1. In0.375Ga0.625As/In0.375Al0.625As0.75P0.25 on In0.375Ga0.625As(001): HSE06 + SOC conduction band offset of In₀.₃₇₅Al₀.₆₂₅As₀.₇₅P₀.₂₅ with respect to In₀.₃₇₅Ga₀.₆₂₅As 0.761 eV, valence band offset of In₀.₃₇₅Ga₀.₆₂₅As with respect to In₀.₃₇₅Al₀.₆₂₅As₀.₇₅P₀.₂₅ 0.380 eV, calculated Eg(In₀.₃₇₅Ga₀.₆₂₅As) 0.743 eV, calculated Eg(In₀.₃₇₅Al₀.₆₂₅As₀.₇₅P₀.₂₅) 1.88 eV
2. InₓGa₁₋ₓN (x = 0.25)/AlₓGa₁₋ₓN (x = 0.75) on GaN(0001): HSE06 + SOC conduction band offset of Al₀.₇₅Ga₀.₂₅N with respect to In₀.₂₅Ga₀.₇₅N 1.56 eV, calculated Eg(In₀.₂₅Ga₀.₇₅N) 2.30 eV, calculated Eg(Al₀.₇₅Ga₀.₂₅N) 4.54 eV
3. In0.8125Al0.1875As/In0.25Al0.75As0.25Sb0.75 on In0.25Al0.75As0.25Sb0.75(001): HSE06 + SOC conduction band offset of In₀.₂₅Al₀.₇₅As₀.₂₅Sb₀.₇₅ with respect to In₀.₈₁₂₅Al₀.₁₈₇₅As 1.14 eV, valence band offset of In₀.₈₁₂₅Al₀.₁₈₇₅As with respect to In₀.₂₅Al₀.₇₅As₀.₂₅Sb₀.₇₅ -0.207 eV, calculated Eg(In₀.₈₁₂₅Al₀.₁₈₇₅As) 0.502 eV, calculated Eg(In₀.₂₅Al₀.₇₅As₀.₂₅Sb₀.₇₅) 1.44 eV
4. In₀.₅Al₀.₁₈₇₅Ga₀.₃₁₂₅As/In₀.₁₂₅Al₀.₇₅Ga₀.₁₂₅As₀.₈₁₂₅Sb₀.₁₈₇₅ on InP(001): HSE06 + SOC conduction band offset of In₀.₁₂₅Al₀.₇₅Ga₀.₁₂₅As₀.₈₁₂₅Sb₀.₁₈₇₅ with respect to In₀.₅Al₀.₁₈₇₅Ga₀.₃₁₂₅As 0.663 eV, valence band offset of In₀.₅Al₀.₁₈₇₅Ga₀.₃₁₂₅As with respect to In₀.₁₂₅Al₀.₇₅Ga₀.₁₂₅As₀.₈₁₂₅Sb₀.₁₈₇₅ 0.0225 eV, calculated Eg(In₀.₅Al₀.₁₈₇₅Ga₀.₃₁₂₅As) 0.931 eV, calculated Eg(In₀.₁₂₅Al₀.₇₅Ga₀.₁₂₅As₀.₈₁₂₅Sb₀.₁₈₇₅) 1.62 eV
5. GaAs₁₋ₓPₓ (x = 0.0625)/InₓAl₁₋ₓP (x = 0.125) on GaAs(001): HSE06 + SOC conduction band offset of In₀.₁₂₅Al₀.₈₇₅P with respect to GaAs₀.₉₃₇₅P₀.₀₆₂₅ -0.231 eV, valence band offset of GaAs₀.₉₃₇₅P₀.₀₆₂₅ with respect to In₀.₁₂₅Al₀.₈₇₅P 0.826 eV, calculated Eg(GaAs₀.₉₃₇₅P₀.₀₆₂₅) 1.35 eV, calculated Eg(In₀.₁₂₅Al₀.₈₇₅P) 1.95 eV
6. ZnSe/HgₓZn₁₋ₓSe (x = 0.375) on GaAs(001): HSE06 + SOC conduction band offset of Hg₀.₃₇₅Zn₀.₆₂₅Se with respect to ZnSe -0.900 eV, valence band offset of ZnSe with respect to Hg₀.₃₇₅Zn₀.₆₂₅Se -0.326 eV, calculated Eg(ZnSe) 2.32 eV, calculated Eg(Hg₀.₃₇₅Zn₀.₆₂₅Se) 1.09 eV
7. AlAs₁₋ₓSbₓ (x = 0.75)/ZnₓCd₁₋ₓTe (x = 0.625) on GaSb(110): HSE06 + SOC (remark: this method failed a lab check: barrier for electrons) conduction band offset of Zn₀.₆₂₅Cd₀.₃₇₅Te with respect to AlAs₀.₂₅Sb₀.₇₅ -0.0352 eV
8. InAs/In₀.₀₆₂₅Al₀.₉₃₇₅As₀.₆₂₅Sb₀.₃₇₅ on InAs(001): HSE06 + SOC conduction band offset of In₀.₀₆₂₅Al₀.₉₃₇₅As₀.₆₂₅Sb₀.₃₇₅ with respect to InAs 1.04 eV, valence band offset of InAs with respect to In₀.₀₆₂₅Al₀.₉₃₇₅As₀.₆₂₅Sb₀.₃₇₅ -0.0379 eV, calculated Eg(InAs) 0.300 eV, calculated Eg(In₀.₀₆₂₅Al₀.₉₃₇₅As₀.₆₂₅Sb₀.₃₇₅) 1.30 eV
9. In₀.₅₆₂₅Al₀.₁₈₇₅Ga₀.₂₅As/In₀.₂₅Ga₀.₇₅As₀.₂₅Sb₀.₇₅ on InP(001): HSE06 + SOC conduction band offset of In₀.₂₅Ga₀.₇₅As₀.₂₅Sb₀.₇₅ with respect to In₀.₅₆₂₅Al₀.₁₈₇₅Ga₀.₂₅As 0.340 eV, valence band offset of In₀.₅₆₂₅Al₀.₁₈₇₅Ga₀.₂₅As with respect to In₀.₂₅Ga₀.₇₅As₀.₂₅Sb₀.₇₅ -0.818 eV, calculated Eg(In₀.₅₆₂₅Al₀.₁₈₇₅Ga₀.₂₅As) 0.882 eV, calculated Eg(In₀.₂₅Ga₀.₇₅As₀.₂₅Sb₀.₇₅) 0.403 eV
10. Si/Si₁₋ₓGeₓ (x = 0.75) on Si₀.₆₂₅Ge₀.₃₇₅(001): HSE06 + SOC conduction band offset of Si₀.₂₅Ge₀.₇₅ with respect to Si 0.508 eV, valence band offset of Si with respect to Si₀.₂₅Ge₀.₇₅ -0.593 eV, calculated Eg(Si) 0.875 eV, calculated Eg(Si₀.₂₅Ge₀.₇₅) 0.790 eV
11. Si0.125Ge0.875/Si on Si0.625Ge0.375(001): HSE06 + SOC conduction band offset of Si with respect to Si₀.₁₂₅Ge₀.₈₇₅ -0.565 eV, valence band offset of Si₀.₁₂₅Ge₀.₈₇₅ with respect to Si 0.723 eV, calculated Eg(Si₀.₁₂₅Ge₀.₈₇₅) 0.717 eV, calculated Eg(Si) 0.875 eV
12. In0.25Ga0.75As0.6875Sb0.3125/Al0.5625Ga0.4375As0.4375Sb0.5625 on InP(001): HSE06 + SOC conduction band offset of Al₀.₅₆₂₅Ga₀.₄₃₇₅As₀.₄₃₇₅Sb₀.₅₆₂₅ with respect to In₀.₂₅Ga₀.₇₅As₀.₆₈₇₅Sb₀.₃₁₂₅ 0.789 eV, valence band offset of In₀.₂₅Ga₀.₇₅As₀.₆₈₇₅Sb₀.₃₁₂₅ with respect to Al₀.₅₆₂₅Ga₀.₄₃₇₅As₀.₄₃₇₅Sb₀.₅₆₂₅ 0.110 eV, calculated Eg(In₀.₂₅Ga₀.₇₅As₀.₆₈₇₅Sb₀.₃₁₂₅) 0.550 eV, calculated Eg(Al₀.₅₆₂₅Ga₀.₄₃₇₅As₀.₄₃₇₅Sb₀.₅₆₂₅) 1.45 eV
13. Ge₁₋ₓSnₓ (x = 0.0625)/Si on Si₀.₇₈₁₂₅Ge₀.₂₁₈₇₅(110): HSE06 + SOC conduction band offset of Si with respect to Ge₀.₉₃₇₅Sn₀.₀₆₂₅ -0.122 eV, valence band offset of Ge₀.₉₃₇₅Sn₀.₀₆₂₅ with respect to Si 1.10 eV, calculated Eg(Ge₀.₉₃₇₅Sn₀.₀₆₂₅) 0.0848 eV, calculated Eg(Si) 1.06 eV
14. Al0.125Ga0.875As0.5625Sb0.4375/In0.25Al0.75As on InP(001): HSE06 + SOC conduction band offset of In₀.₂₅Al₀.₇₅As with respect to Al₀.₁₂₅Ga₀.₈₇₅As₀.₅₆₂₅Sb₀.₄₃₇₅ 0.260 eV, valence band offset of Al₀.₁₂₅Ga₀.₈₇₅As₀.₅₆₂₅Sb₀.₄₃₇₅ with respect to In₀.₂₅Al₀.₇₅As 0.650 eV, calculated Eg(Al₀.₁₂₅Ga₀.₈₇₅As₀.₅₆₂₅Sb₀.₄₃₇₅) 0.843 eV, calculated Eg(In₀.₂₅Al₀.₇₅As) 1.75 eV
15. In₀.₆₈₇₅Ga₀.₃₁₂₅As₀.₈₁₂₅P₀.₁₈₇₅/InₓAl₁₋ₓP (x = 0.5625) on InP(001): HSE06 + SOC conduction band offset of In₀.₅₆₂₅Al₀.₄₃₇₅P with respect to In₀.₆₈₇₅Ga₀.₃₁₂₅As₀.₈₁₂₅P₀.₁₈₇₅ 0.712 eV, valence band offset of In₀.₆₈₇₅Ga₀.₃₁₂₅As₀.₈₁₂₅P₀.₁₈₇₅ with respect to In₀.₅₆₂₅Al₀.₄₃₇₅P 0.467 eV, calculated Eg(In₀.₆₈₇₅Ga₀.₃₁₂₅As₀.₈₁₂₅P₀.₁₈₇₅) 0.660 eV, calculated Eg(In₀.₅₆₂₅Al₀.₄₃₇₅P) 1.84 eV
16. InₓGa₁₋ₓSb (x = 0.1875)/InₓAl₁₋ₓSb (x = 0.25) on GaSb(001): HSE06 + SOC conduction band offset of In₀.₂₅Al₀.₇₅Sb with respect to In₀.₁₈₇₅Ga₀.₈₁₂₅Sb 0.532 eV, valence band offset of In₀.₁₈₇₅Ga₀.₈₁₂₅Sb with respect to In₀.₂₅Al₀.₇₅Sb 0.305 eV, calculated Eg(In₀.₁₈₇₅Ga₀.₈₁₂₅Sb) 0.425 eV, calculated Eg(In₀.₂₅Al₀.₇₅Sb) 1.26 eV
17. Si₁₋ₓGeₓ (x = 0.9375)/Si₁₋ₓSnₓ (x = 0.125) on Si₀.₃₇₅Ge₀.₆₂₅(001): HSE06 + SOC conduction band offset of Si₀.₈₇₅Sn₀.₁₂₅ with respect to Si₀.₀₆₂₅Ge₀.₉₃₇₅ -0.432 eV, valence band offset of Si₀.₀₆₂₅Ge₀.₉₃₇₅ with respect to Si₀.₈₇₅Sn₀.₁₂₅ 0.492 eV, calculated Eg(Si₀.₀₆₂₅Ge₀.₉₃₇₅) 0.769 eV, calculated Eg(Si₀.₈₇₅Sn₀.₁₂₅) 0.830 eV
18. GaAs₁₋ₓSbₓ (x = 0.9375)/AlAs on In₀.₄₇Al₀.₅₃As(001): HSE06 + SOC conduction band offset of AlAs with respect to GaAs₀.₀₆₂₅Sb₀.₉₃₇₅ -0.281 eV, valence band offset of GaAs₀.₀₆₂₅Sb₀.₉₃₇₅ with respect to AlAs 1.29 eV, calculated Eg(GaAs₀.₀₆₂₅Sb₀.₉₃₇₅) 0.666 eV, calculated Eg(AlAs) 1.67 eV
19. ZnₓCd₁₋ₓSe (x = 0.0625)/ZnₓMg₁₋ₓSe (x = 0.5) on InP(001): HSE06 + SOC conduction band offset of Zn₀.₅Mg₀.₅Se with respect to Zn₀.₀₆₂₅Cd₀.₉₃₇₅Se 0.977 eV, valence band offset of Zn₀.₀₆₂₅Cd₀.₉₃₇₅Se with respect to Zn₀.₅Mg₀.₅Se 0.431 eV, calculated Eg(Zn₀.₀₆₂₅Cd₀.₉₃₇₅Se) 1.36 eV, calculated Eg(Zn₀.₅Mg₀.₅Se) 2.76 eV
20. GaSb/InₓAl₁₋ₓAs (x = 0.0625) on In₀.₅₅₅Ga₀.₄₄₅As(110): HSE06 + SOC conduction band offset of In₀.₀₆₂₅Al₀.₉₃₇₅As with respect to GaSb 0.0786 eV, valence band offset of GaSb with respect to In₀.₀₆₂₅Al₀.₉₃₇₅As 1.30 eV, calculated Eg(GaSb) 0.404 eV, calculated Eg(In₀.₀₆₂₅Al₀.₉₃₇₅As) 1.78 eV
21. Si₁₋ₓGeₓ (x = 0.8125)/Si on Si₀.₈₇₅Ge₀.₁₂₅(001): HSE06 + SOC conduction band offset of Si with respect to Si₀.₁₈₇₅Ge₀.₈₁₂₅ -0.375 eV, valence band offset of Si₀.₁₈₇₅Ge₀.₈₁₂₅ with respect to Si 0.791 eV, calculated Eg(Si₀.₁₈₇₅Ge₀.₈₁₂₅) 0.631 eV, calculated Eg(Si) 1.05 eV
22. InₓGa₁₋ₓAs (x = 0.4375)/Al₀.₁₂₅Ga₀.₈₇₅As₀.₆₂₅Sb₀.₃₇₅ on InP(001): HSE06 + SOC conduction band offset of Al₀.₁₂₅Ga₀.₈₇₅As₀.₆₂₅Sb₀.₃₇₅ with respect to In₀.₄₃₇₅Ga₀.₅₆₂₅As 0.450 eV, valence band offset of In₀.₄₃₇₅Ga₀.₅₆₂₅As with respect to Al₀.₁₂₅Ga₀.₈₇₅As₀.₆₂₅Sb₀.₃₇₅ -0.269 eV, calculated Eg(In₀.₄₃₇₅Ga₀.₅₆₂₅As) 0.627 eV, calculated Eg(Al₀.₁₂₅Ga₀.₈₇₅As₀.₆₂₅Sb₀.₃₇₅) 0.809 eV
23. BiGaO₃/NaSbO₃ on LSAT(001): a dielectric-dependent hybrid + SOC (remark: this method failed a lab check: barrier for electrons) conduction band offset of NaSbO₃ with respect to BiGaO₃ -1.49 eV
24. NaTaO₃/NaSbO₃ on SrTiO₃(001): a dielectric-dependent hybrid + SOC (remark: this method failed a lab check: barrier for electrons) conduction band offset of NaSbO₃ with respect to NaTaO₃ -1.51 eV
25. Si/Ge on Si₀.₉₅Ge₀.₀₅(110): HSE06 + SOC conduction band offset of Ge with respect to Si 0.188 eV, valence band offset of Si with respect to Ge -1.07 eV, calculated Eg(Si) 1.11 eV, calculated Eg(Ge) 0.229 eV [measured: the interface of Si with Ge: conduction band offset 0.15 eV (in size, n-N isotype heterojunction, C-V intercept), valence band offset 0.81 eV (Ge's edge is the higher, (001) face, pseudomorphic, Ge strained to cubic Si, in situ XPS)]
26. GaP₁₋ₓSbₓ (x = 0.625)/AlAs₀.₃₁₂₅P₀.₆₂₅Sb₀.₀₆₂₅ on GaAs(001): HSE06 + SOC conduction band offset of AlAs₀.₃₁₂₅P₀.₆₂₅Sb₀.₀₆₂₅ with respect to GaP₀.₃₇₅Sb₀.₆₂₅ -0.429 eV, valence band offset of GaP₀.₃₇₅Sb₀.₆₂₅ with respect to AlAs₀.₃₁₂₅P₀.₆₂₅Sb₀.₀₆₂₅ 1.21 eV, calculated Eg(GaP₀.₃₇₅Sb₀.₆₂₅) 0.919 eV, calculated Eg(AlAs₀.₃₁₂₅P₀.₆₂₅Sb₀.₀₆₂₅) 1.70 eV
27. Al₀.₇₅Ga₀.₂₅As₀.₃₇₅Sb₀.₆₂₅/Al₀.₇₅Ga₀.₂₅As₀.₁₈₇₅Sb₀.₈₁₂₅ on InP(001): HSE06 + SOC conduction band offset of Al₀.₇₅Ga₀.₂₅As₀.₁₈₇₅Sb₀.₈₁₂₅ with respect to Al₀.₇₅Ga₀.₂₅As₀.₃₇₅Sb₀.₆₂₅ -0.0640 eV, valence band offset of Al₀.₇₅Ga₀.₂₅As₀.₃₇₅Sb₀.₆₂₅ with respect to Al₀.₇₅Ga₀.₂₅As₀.₁₈₇₅Sb₀.₈₁₂₅ -0.162 eV, calculated Eg(Al₀.₇₅Ga₀.₂₅As₀.₃₇₅Sb₀.₆₂₅) 1.41 eV, calculated Eg(Al₀.₇₅Ga₀.₂₅As₀.₁₈₇₅Sb₀.₈₁₂₅) 1.18 eV
28. InₓGa₁₋ₓAs (x = 0.875)/InₓAl₁₋ₓP (x = 0.8125) on In₀.₇₅Al₀.₂₅As(001): HSE06 + SOC conduction band offset of In₀.₈₁₂₅Al₀.₁₈₇₅P with respect to In₀.₈₇₅Ga₀.₁₂₅As 0.704 eV, valence band offset of In₀.₈₇₅Ga₀.₁₂₅As with respect to In₀.₈₁₂₅Al₀.₁₈₇₅P 0.418 eV, calculated Eg(In₀.₈₇₅Ga₀.₁₂₅As) 0.353 eV, calculated Eg(In₀.₈₁₂₅Al₀.₁₈₇₅P) 1.47 eV
29. InₓAl₁₋ₓP (x = 0.6875)/ZnₓCd₁₋ₓS (x = 0.4375) on Ge(110): HSE06 + SOC (remark: this method failed a lab check: barrier for electrons) conduction band offset of Zn₀.₄₃₇₅Cd₀.₅₆₂₅S with respect to In₀.₆₈₇₅Al₀.₃₁₂₅P -0.503 eV
30. KNbO3/KSbO3 on SrTiO3(001): a dielectric-dependent hybrid + SOC (remark: this method failed a lab check: barrier for electrons) conduction band offset of KSbO₃ with respect to KNbO₃ -1.92 eV
31. InₓGa₁₋ₓAs (x = 0.6875)/In₀.₂₅Al₀.₇₅As₀.₈₁₂₅Sb₀.₁₈₇₅ on InP(001): HSE06 + SOC conduction band offset of In₀.₂₅Al₀.₇₅As₀.₈₁₂₅Sb₀.₁₈₇₅ with respect to In₀.₆₈₇₅Ga₀.₃₁₂₅As 0.967 eV, valence band offset of In₀.₆₈₇₅Ga₀.₃₁₂₅As with respect to In₀.₂₅Al₀.₇₅As₀.₈₁₂₅Sb₀.₁₈₇₅ 0.207 eV, calculated Eg(In₀.₆₈₇₅Ga₀.₃₁₂₅As) 0.477 eV, calculated Eg(In₀.₂₅Al₀.₇₅As₀.₈₁₂₅Sb₀.₁₈₇₅) 1.65 eV
32. GaN/In0.0625Al0.8125Ga0.125N on GaN(0001): HSE06 + SOC conduction band offset of In₀.₀₆₂₅Al₀.₈₁₂₅Ga₀.₁₂₅N with respect to GaN 0.777 eV, calculated Eg(GaN) 3.22 eV, calculated Eg(In₀.₀₆₂₅Al₀.₈₁₂₅Ga₀.₁₂₅N) 4.46 eV